Calculated properties

Compound, Space group, Functional, Remark, Result
Tl₃BS₃, P2₁/m, r2SCAN+rVV10, -, hole effective mass in the heaviest direction 2.59 mₑ; energy separation between the highest and second-highest valence bands at the VBM k-point 0.67 eV; smallest vertical gap to the next band up among states near the conduction band edge 0.36 eV; smallest separation ΔE_min to the next band for near-edge hole states 0.43 eV; limited conduction-band density-of-states mass 0.63 mₑ
CaMgTe₂, R3̄m, r2SCAN+rVV10, -, hole effective mass in the heaviest direction 0.99 mₑ; energy separation between the highest and second-highest valence bands at the VBM k-point 0.08 eV; smallest vertical gap to the next band up among states near the conduction band edge 0.07 eV; smallest separation ΔE_min to the next band for near-edge hole states 0.00 eV
Lu2FeN3, Immm, r2SCAN meta-GGA, -, hole effective mass in the heaviest direction 1.69 mₑ; energy separation between the highest and second-highest valence bands at the VBM k-point 0.15 eV; smallest vertical gap to the next band up among states near the conduction band edge 0.32 eV; smallest separation ΔE_min to the next band for near-edge hole states 0.00 eV
Tl₂MgHfS₄, I4̄2m, r2SCAN+rVV10, -, hole effective mass in the heaviest direction 1.09 mₑ; energy separation between the highest and second-highest valence bands at the VBM k-point 0.80 eV; smallest vertical gap to the next band up among states near the conduction band edge 1.12 eV; smallest separation ΔE_min to the next band for near-edge hole states 0.50 eV
TlAgS, Pnma, r2SCAN meta-GGA, -, hole effective mass in the heaviest direction 3.87 mₑ; energy separation between the highest and second-highest valence bands at the VBM k-point 0.13 eV; smallest vertical gap to the next band up among states near the conduction band edge 0.52 eV; smallest separation ΔE_min to the next band for near-edge hole states 0.06 eV
Cu2AuTaSe4, P-42m, r2SCAN meta-GGA, -, hole effective mass in the heaviest direction 0.944 mₑ; energy separation between the highest and second-highest valence bands at the VBM k-point 0.00 eV
Al₂GeSiS₂, P2₁/m, "a calculation of effective masses (r2SCAN on HSE06's structure, without spin-orbit coupling)", or more, hole effective mass in the heaviest direction 50 mₑ
Cu₂MoSe₄, I4̄2m, r2SCAN+rVV10, -, hole effective mass in the heaviest direction 1.257 mₑ; energy separation between the highest and second-highest valence bands at the VBM k-point 0.07 eV; average in-plane hole effective mass 0.85 mₑ
Pb2HgBr6, P-1, r2SCAN meta-GGA, -, hole effective mass in the heaviest direction 4.84 mₑ; hole density-of-states effective mass 2.59 mₑ; energy separation between the highest and second-highest valence bands at the VBM k-point 0.39 eV; smallest separation ΔE_min to the next band for near-edge hole states 0.19 eV
BaMn₂N₂, I4/mmm, r2SCAN meta-GGA, -, hole effective mass in the heaviest direction 2.13 mₑ; energy separation between the highest and second-highest valence bands at the VBM k-point 0.11 eV; smallest vertical gap to the next band up among states near the conduction band edge 0.53 eV; smallest separation ΔE_min to the next band for near-edge hole states 0.00 eV
HgPSeS₂, P1̄, r2SCAN meta-GGA, -, hole effective mass in the heaviest direction 3.37 mₑ; energy separation between the highest and second-highest valence bands at the VBM k-point 0.51 eV; smallest vertical gap to the next band up among states near the conduction band edge 0.66 eV; smallest separation ΔE_min to the next band for near-edge hole states 0.34 eV
Mn₃As₂, Pn3̄m, r2SCAN+rVV10, -, hole effective mass in the heaviest direction 1.30 mₑ; energy separation between the highest and second-highest valence bands at the VBM k-point 0.40 eV; smallest vertical gap to the next band up among states near the conduction band edge 0.41 eV; smallest separation ΔE_min to the next band for near-edge hole states 0.02 eV
Sr₂CdP₂, Pmmn, r2SCAN meta-GGA, -, hole effective mass in the heaviest direction 1.58 mₑ; energy separation between the highest and second-highest valence bands at the VBM k-point 0.35 eV; smallest vertical gap to the next band up among states near the conduction band edge 0.50 eV; smallest separation ΔE_min to the next band for near-edge hole states 0.28 eV; energy separation between the CBM and the opposite-spin conduction band edge 0.00 eV; splitting between the spin-up and spin-down valence band maxima 0.00 eV
sodium tantalate (NaTaO₃), Imma, r2SCAN+rVV10, -, hole effective mass in the heaviest direction 21.375 mₑ; energy separation between the highest and second-highest valence bands at the VBM k-point 0.75 eV; conduction-band complexity factor 5.7
ilmenite-type TlSbO₃, R3̄, r2SCAN+rVV10, -, hole effective mass in the heaviest direction 0.99 mₑ; energy separation between the highest and second-highest valence bands at the VBM k-point 1.81 eV; smallest vertical gap to the next band up among states near the conduction band edge 1.48 eV; smallest separation ΔE_min to the next band for near-edge hole states 1.67 eV; average in-plane hole effective mass 0.99 mₑ
BiSbOS₂, P4/nmm, r2SCAN+rVV10, -, hole effective mass in the heaviest direction 4.72 mₑ; energy separation between the highest and second-highest valence bands at the VBM k-point 0.21 eV; smallest vertical gap to the next band up among states near the conduction band edge 0.00 eV; smallest separation ΔE_min to the next band for near-edge hole states 0.00 eV; heavier-carrier mean m* 0.17 mₑ